- interstitial H near the interface of orthorhombic Hf0.5Zr0.5O2(100) on amorphous Al2O3, 0.9 Å into the orthorhombic Hf0.5Zr0.5O2 from interface 2, bonded to 1 O at charge +1, bonded to 1 Al + 1 Hf + 1 Zr at charge -1: r2SCAN meta-GGA (remark: one site in one model; the same calculation in HSE06 missed its lab check) trap energy above the o-Hf$_{0.5}$Zr$_{0.5}$O$_2$ valence band maximum, +1/-1 transition 2.86 eV
- O vacancy near the o-Hf$_{0.5}$Zr$_{0.5}$O$_2$(100)/a-SiO$_2$ interface, in o-Hf$_{0.5}$Zr$_{0.5}$O$_2$, 0.3 Å away from interface 2: HISS (remark: one site in one model; the defect moves or rebonds away from this site; the same calculation in HSE06 missed its lab check) trap energy above the o-Hf$_{0.5}$Zr$_{0.5}$O$_2$ valence band maximum, +2/0 transition 4.52 eV